DFT results

Within r²SCAN, RaMn2ReO6 [P1, #1] is found to have a largest atomic moment of 3.28 μB, a magnetisation of 0.00 T and a lead of parallel spins over the best other order of -90 meV per magnetic atom.